Simulation summary

When TiV3Ni12 in P4/mmm is calculated with r²SCAN, the bulk modulus is 234 GPa.
When lead dioxide (PbO2) in P-1 is calculated with r²SCAN, the bulk modulus is 63 GPa. In the lab, PbO2 (III) shows a bulk modulus of 223 GPa.
When NaMn2Si2Te6 in P-31c is calculated with r²SCAN, the bulk modulus is 39 GPa.
When Cd3ZnTe4 in Pmn2_1 is calculated with r2SCAN+rVV10, the bulk modulus is 45 GPa.
When Ni4TlPb4Bi8 in P21 is calculated with r²SCAN, the bulk modulus is 18 GPa.
When Li2CuGeS4 in I-42m is calculated with r²SCAN, the bulk modulus is 47 GPa.
When molybdenum digermanide (MoGe2) in Fddd is calculated with r²SCAN, the bulk modulus is 144 GPa.
When Zn7In2Te9 in R3m is calculated with r²SCAN, the bulk modulus is 46 GPa.
We ran r2SCAN+rVV10 on Fe2Ga5Al in C2/m and found that its bulk modulus is 122 GPa.
We ran r2SCAN+rVV10 on Ni4IrCu9Ga2 in Cmmm and found that its bulk modulus is 193 GPa.
When Zr2Se in Pnnm is calculated with r²SCAN, the bulk modulus is 125 GPa.
We ran GGA-PBEsol on K4Sc14S21 in C2/m and found that its bulk modulus is 47 GPa.
When CuNbO3 in P-1 is calculated with r2SCAN+U, the bulk modulus is 140 GPa.
We ran GGA-PBEsol on WPd in Pmma and found that its bulk modulus is 282 GPa.
When Li3GeSe3 in R-3 is calculated with r2SCAN+rVV10, the bulk modulus is 21 GPa.
When NaMg6AlGe3O13(OH)F in P-1 is calculated with r²SCAN, the bulk modulus is 71 GPa.
When Zr2CN in I4_1/amd is calculated with r²SCAN, the bulk modulus is 247 GPa.
When K2Nb3S6 in P6_3/mcm is calculated with r²SCAN, the bulk modulus is 62 GPa.
When YCu3Au2 in R3m is calculated with r²SCAN, the bulk modulus is 131 GPa.
When Nb4MoSi3 in I4/mcm is calculated with r²SCAN, the bulk modulus is 214 GPa.
When Sr2CuAsTe in P6_3/mmc is calculated with r²SCAN, the bulk modulus is 49 GPa.
When perovskite YGaO3 in Pnma is calculated with r²SCAN, the bulk modulus is 200 GPa.
We ran GGA-PBEsol on Mo3Sb in Pm-3n and found that its bulk modulus is 240 GPa.
We ran r2SCAN+rVV10 on RbNa2Al4Ti6N13 in P-3m1 and found that its bulk modulus is 175 GPa.